Formula  Symmetry  Case  Theory  Remark  Result
B-niobium pentoxide  -  point defect $\mathrm{Pt_{Nb}}$  DD-RSH-CAM  -  distance from the Pt atom to its nearest neighbour, O (charge -2) 1.96 Å; displacement of the Pt atom from the lattice site (charge -2) 0.21 Å; distance from the Pt atom to its nearest neighbour, O (charge -3) 1.97 Å; displacement of the Pt atom from the lattice site (charge -3) 0.25 Å
monoclinic zirconia  -  $\mathrm{C_{O}}$-$\mathrm{Y_{Zr}}$ associate, charge -1, at a 4-fold site of O, C1 symmetry, local vibrational mode: the only one, an asymmetric Zr-C-Zr stretch  DFT (r2SCAN)  its lab check passed, but had no case like this; may lie within the host's longitudinal optical band  harmonic wavenumber 834 cm-1
C-type yttrium oxide  -  point defect $\mathrm{Ca_{Y}}$, 6-fold O-coordinated Y site, mean distance 2.28 Å, total magnetic moment 1 μB for q = 0 and 0 μB for q = -1  DD-r2SCAN  the same atoms are lower as another defect; from an extrapolated curve; such values missed their lab check  relaxation energy (charge 0, from the geometry of charge -1) 1.21 eV; Huang Rhys factor (charge 0, from the geometry of charge -1) 33
Ru(0001)-(2×2)-O (hcp hollow, 1/4 ML)  -  band of the umbrella of CH3 bonded to O (one mode per cell) at the reacting site after the step MeOH → OMe* + H* (MeOH dissociates at a bond to H), lateral cell size 1.0 nm²  DFT-PBEsol  not checked against measurements; the product may have lower forms  infrared intensity (per cell, field normal to the surface) 1.3 km/mol
ordered Hf$_{0.5}$Zr$_{0.5}$O$_2$  Pc  point defect $\mathrm{Ta_{Hf}}$, polar orthorhombic phase, Hf and Zr in alternate (001) planes, charge -2, spin 1/2, about C1 symmetry, nucleus: Zr with 7 O at 2.04 to 2.25 Å, 3.4 Å from the atom with the most spin  hybrid DFT (HSE06)  hardly checked against measurements for such a metal; this charge is never the stable one; the isotropic part lacks core polarization  axial ⁹¹Zr hyperfine coupling b (A∥ = a + 2b) 0.84 MHz
surface reaction CH$_3$CH$_2$I_ads → C$_2$H$_5$_ads + I_ads on Mo(110) with 10.7 × 10¹⁴ cm⁻² of preadsorbed O  -  simulation cell of 1.12 nm² in the surface plane  harmonic transition-state theory on optB88-vdW//rev-vdW-DF2  the same calculation in rev-vdW-DF2 missed its lab check on clean surfaces' barriers; the layer has a lower arrangement that the search missed; the barrier may be too high, as the path starts above the reactants' lowest state; the layer rearranges into a higher form than its reference, and a lower one may exist; any barrier to entering the layer is left out  log10 of the reaction probability per collision from the gas (300 °C, if the layer doesn't block it) -0.3
gallium arsenide (GaAs)  F$\bar{4}$3m  Ga substituting for As at the As-core Lomer edge dislocation, Burgers vector 1/2⟨110⟩, line along ⟨110⟩, glide plane (001), core structure: 5/7 ring, one defect per 16.0 Å of line  dielectric-dependent r2SCAN hybrid on r2SCAN geometries  the same calculation in r2SCAN missed its lab check in Si; may be much too strong, as the cell's other dislocations add to the shear; includes the potential of a charged line, which depends on the cell; the crystal between the cell's cores is strongly sheared  binding energy to the dislocation (positive if they attract, Fermi level 47% of the way up the gap, charge -2 at the core and -1 in the bulk) 1.49 eV
the gas-phase dissociative electron attachment e⁻ + Ti(NMe2)3(O2CH) → Ti(NMe2)2(O2CH)⁻ + NMe2  -  -  r2SCAN-D4//ωB97X-D3(BJ)  not checked against measurements; a ground state's spin is unsure  thermochemical threshold energy at 0 K 2.92 eV
amorphous In-Ga-Zn-O (In:Ga:Zn = 4:1:1)  -  O atom (bonded to 2 In and 1 Ga; 3.97 Å from the defect) at an O vacancy (charge +2; the missing O was bonded to 4 In; nearest metals In at 2.2 Å, In at 2.5 Å, In at 2.5 Å, In at 2.6 Å and In at 3.1 Å)  DFT (r2SCAN)  such values missed their lab check; a learned potential made the glass  quadrupole coupling C_Q of ¹⁷O 5.45 MHz; field-gradient asymmetry η 0.15
amorphous oxide of Ga and Zn in the atomic ratio 1:5  -  O atom (bonded to 5 Zn; 2.47 Å from the defect) at an O vacancy (charge 0; the missing O was bonded to 4 Zn; nearest metals Zn at 1.6 Å, Zn at 1.7 Å, Zn at 1.9 Å, Zn at 2.4 Å and Zn at 3.1 Å)  LAK on r2SCAN geometries  such values missed their lab check; a learned potential made the glass  quadrupole coupling C_Q of ¹⁷O 2.02 MHz
short-circuited Rh/o-Hf$_{0.5}$Zr$_{0.5}$O$_2$/Rh heterostructure (polar Pca2_1 phase, all layers (111)-oriented)  -  6 cation planes thick, ordered alloy, fcc Rh strained to fit the film, abrupt single-domain model, polarization counted from cubic fluorite, with 1/2 O added and 1/2 H added for each outermost cation at its top interface, polarized away from the top interface  LDA on r2SCAN+rVV10 geometries  the same calculation in HSE06 missed its lab check  electron barrier (interface that the polarization points away from) 1.96 eV; electron barrier (interface that the polarization points toward) 1.88 eV; hole barrier (interface that the polarization points away from) 2.03 eV; hole barrier (interface that the polarization points toward) 2.11 eV
cluster of 6 Zn atoms on W(110) precovered with 0.5 ML of O at threefold sites in a (2×1) pattern  -  energetically best mounded or standing shape  r2SCAN+rVV10  -  shortest Zn-Zn distance within the cluster 2.40 Å; shortest distance to a surface O atom 2.11 Å; net Bader charge on the cluster 0.94 e; net Hirshfeld spin moment on the cluster 0.0 μB; adhesion energy against the free cluster frozen in this shape (positive if bound) 7.22 eV